Simulation summary

DFT-HSE06 predicts that MgRuGa [Pmmm] (+0.8% biaxial strain in the (100) plane) has a lowest optical phonon at the zone centre (negative if imaginary) of 150.7 cm⁻¹.
DFT-PBEsol predicts that tetragonal Co2La2SiSn [P4mm] (remark: doubtful: it relaxed to a cell whose proportions differ from the given one's by over 8%) has a lowest optical phonon at the zone centre (negative if imaginary) of 82.28 cm⁻¹.
DFT-r2SCAN predicts that Na2ZnSiS2Se2 [Fmm2] (+2.4% biaxial strain in the (010) plane, other dimensions held) has a lowest optical phonon at the zone centre (negative if imaginary) of 68.34 cm⁻¹, a mean electronic relative permittivity of 4.269 and a long-wavelength refractive index (mean over directions) of 2.066.
DFT-r2SCAN predicts that rhombohedral Ca2CdO6Se [R3] (with the lattice vectors of Ca2CdTeO6) has a lowest optical phonon at the zone centre (negative if imaginary) of 103.3 cm⁻¹, a mean electronic relative permittivity of 4.220 and a long-wavelength refractive index (mean over directions) of 2.054.